Computed values

## Co2Fe2NbZr (No. 44)
mBEEF results
density of states within about 0.4 eV of the Fermi energy: 0.864 states/eV per atom
spin polarisation near the Fermi level: -19.13 %
highest spin magnetic moment among all atomic sites: 2.116 Bohr magnetons

## SnHfS2Te2 (No. 156), neutral tellurium-on-tin antisite defect (TeSn) (next to 6 Te), supercell of 36 atoms
HISS results
density of states within about 0.4 eV of the Fermi energy: 0.201 states/eV per atom

## AlW2V3 (No. 123), neutral tungsten-on-aluminum antisite defect (W_Al), supercell of 24 atoms
DFT (r2SCAN) results
density of states within about 0.4 eV of the Fermi energy: 0.780 states/eV per atom

## Ta3GeN (No. 63), bismuth substitutional on germanium (BiGe), substitution level 1/6
DFT (r2SCAN) results
density of states within about 0.4 eV of the Fermi energy: 0.405 states/eV per atom

## Sc5Au4In (P4/mmm)
DFT (PBEsol) results
density of states within about 0.4 eV of the Fermi energy: 0.843 states/eV per atom

## ordered Ge0.5Si5.5C (No. 160), phosphorus substitutional on carbon (PC) (site 1 of 2), substitution level 1/6
DFT (r2SCAN) results
density of states within about 0.4 eV of the Fermi energy: 0.107 states/eV per atom

## Zn5Au6Mg (No. 12), neutral vacant zinc site (VZn) (site 2 of 3), supercell of 24 atoms
DFT (r2SCAN) results
remark: doubtful
density of states within about 0.4 eV of the Fermi energy: 0.236 states/eV per atom

## Cu2GeS3 (Imm2), Si substituting for S (next to 2 Cu and 2 Ge), 1 in 15
r2SCAN+SOC results
density of states within about 0.4 eV of the Fermi energy: 0.242 states/eV per atom

## Nb2Ta4C3 (No. 156), neutral tantalum-on-niobium antisite defect (TaNb) (site 1 of 2), supercell of 36 atoms
SCAN+rVV10 results
density of states within about 0.4 eV of the Fermi energy: 0.283 states/eV per atom

## Cu2Pd9Cr (No. 123), neutral palladium-on-chromium antisite defect (PdCr), supercell of 48 atoms
DFT (PBEsol) results
remark: not the ground state
density of states within about 0.4 eV of the Fermi energy: 1.152 states/eV per atom
spin polarisation near the Fermi level: 17.14 %
highest spin magnetic moment among all atomic sites: 2.781 Bohr magnetons

## Zn3Ti3N (No. 227), zirconium substitutional on titanium (ZrTi), substitution level 1/12
DFT (r2SCAN) results
density of states within about 0.4 eV of the Fermi energy: 0.685 states/eV per atom

## B2 TiRu (Pm-3m)
MS2 results
density of states within about 0.4 eV of the Fermi energy: 0.254 states/eV per atom

## NbIr (P4/mmm), Ni substituting for Nb, 1 in 16
DFT (PBEsol) results
density of states within about 0.4 eV of the Fermi energy: 0.792 states/eV per atom

## InTi2N (No. 166), gallium substitutional on indium (GaIn), substitution level 1/7
DFT-LDA results
density of states within about 0.4 eV of the Fermi energy: 0.554 states/eV per atom

## TaZr2TiSe8 (No. 12), tellurium substitutional on selenium (TeSe) (site 1 of 4), substitution level 1/16
optB88-vdW results
density of states within about 0.4 eV of the Fermi energy: 0.394 states/eV per atom

## AlB2-type HfB2 (No. 191), zirconium substitutional on hafnium (ZrHf), substitution level 1/8
HISS results
density of states within about 0.4 eV of the Fermi energy: 0.084 states/eV per atom